reaction Ir(cod)(Cp)* → Ir(cod)* + (Cp)* on Ir(211), cod: 1,5-cyclooctadiene by optB88-vdW//rev-vdW-DF2 (remark: this method puts whole depositions too far uphill; an adsorbate's ring lies on the surface, and has nearly left its metal) → ΔE_rxn (species adsorbed separately) -1.79 eV
SiH3CH3(ads) → SiH2CH3(ads) + H(ads) on CoSi2(111) (Si termination, Si precoverage 16.1 nm⁻²), supercell area of 1.12 nm² by rev-vdW-DF2 (remark: not checked against measurements) → ΔE_rxn (species adsorbed separately) -0.92 eV
reaction Al(dmap)I* → Al(dmap)* + I* on Al/Cu-terminated θ-CuAl2(101), dmap: 1-dimethylamino-2-propoxide by RPBE//rev-vdW-DF2 (remark: this method puts whole depositions too far uphill) → ΔE_rxn (species adsorbed separately) -0.05 eV
reaction Al(N(CH3)2)(acac)* → Al(acac)* + N(CH3)2* on Al-terminated Ni2Al3(10-11), acac: acetylacetonate by rev-vdW-DF2 (remark: this method puts whole depositions too far uphill) → ΔE_rxn (species adsorbed separately) 0.08 eV
decomposition of chemisorbed or physisorbed RuO(OH) to surface-bound RuO2 and H on Al/Ru-terminated RuAl(110) by RPBE//rev-vdW-DF2 (remark: this method puts whole depositions too far uphill) → ΔE_rxn (species adsorbed separately) 0.03 eV
Si(100)-(2×1), with one F on each dimer atom, etch step (*Si)2SiF2 + Cl2(g) → (*Si)SiClF2 + *SiCl (Cl2 breaking the Si-Si back bond; once the site has reacted with 1 F2), 1.18 nm² cell by HSE06-D3(BJ)//r2SCAN+rVV10 (remark: not checked against measurements; the molecule's second half may instead land elsewhere or escape) → ΔE_rxn from isolated reactants to product -2.45 eV
the reaction Al(C2H5)2Cl* → Al(C2H5)Cl* + C2H5* on Al/Cu-terminated η2-CuAl(001) (axes b < c < a) by r2SCAN+rVV10//rev-vdW-DF2 (remark: this method puts whole depositions too far uphill) → ΔE_rxn (species adsorbed separately) 0.02 eV
CHCHCHC* → CCHCHC* + H* on Rh(100) by rev-vdW-DF2 (remark: not checked against measurements) → ΔE_rxn (species adsorbed separately) -0.41 eV
elementary step MoBr3* → MoBr2* + Br* on Si-terminated MoSi2(10-11) (hexagonal phase) by RPBE//rev-vdW-DF2 (remark: this method puts whole depositions too far uphill; the surface itself rearranges) → ΔE_rxn (species adsorbed separately) -0.57 eV
α-cristobalite SiO2(101) with a single-silanol surface concentration of 4.9 × 10¹⁴ cm⁻², reaction La-O-H* + ZnEt2 → La-O-ZnEt* + C2H6 (next cycle's ligand exchange; following O-H* + LaCp3 → O-La(C5H5)2* + CpH and then O-La(C5H5)2* + H2O → O-La(C5H5)(OH)* + CpH and then O-La(C5H5)(OH)* + H2O → O-La(OH)2* + CpH; the grafted La is bonded to two O and two OH of the surface), cell area 1.63 nm² by r2SCAN+rVV10 (remark: not checked against measurements; the starting surface has a lower form) → E(separated products) − E(separated reactants) -2.36 eV, net energy change for adsorption plus surface reaction, starting from separated reactants and excluding product desorption -2.64 eV, ΔE_des (gaseous product) 0.28 eV
reaction H2O* + O* → 2 OH* on Al-terminated D023-ZrAl3(110) by RPBE//rev-vdW-DF2 (remark: not checked against measurements) → ΔE_rxn (species adsorbed separately) -0.93 eV
Si0.5Ge0.5(100)(2×1) with two H per dimer (one on each atom), etch step (*Ge)SiH3 + *Ge-H → *Ge + *Ge + SiH4(g) (SiH4 leaving, with a neighbour's H; once the site has reacted with 2 H2), scission of the 2.39 Å bond at the Si with starting bonds Si-H 1.48, 1.48, 1.49 Å and Si-Ge 2.39 Å, in-plane cell area 1.22 nm² by rev-vdW-DF2//r2SCAN+rVV10 (remark: not checked against measurements; may include the relief of strain in an etched pit; one random arrangement of the alloy) → energy of reaction to the adsorbed products, before desorption 0.49 eV
the reaction MoF6* + Si(CH3)3* → MoF5* + SiF(CH3)3* on Mo(110) by optB88-vdW//rev-vdW-DF2 (remark: this method puts whole depositions too far uphill; an adsorbed state has a lower form, perhaps behind a barrier) → ΔE_rxn (species adsorbed separately) -1.41 eV